Calculated properties

When monoclinic Ba1 Br8 Na2 Pu1 (P2/m) is calculated with r2SCAN+rVV10, the formation energy from the elements is -1.82 eV/atom. When rhombohedral LaNiO₃ is calculated with r2SCAN+U, the formation energy from the elements is -2.48 eV/atom. When orthorhombic Cu3 In2 La1 (Cmmm) is calculated with r2SCAN meta-GGA, the formation energy from the elements is -0.31 eV/atom. When orthorhombic Ce1 Rh1 (Cmcm) is calculated with r2SCAN meta-GGA, the formation energy from the elements is -0.79 eV/atom.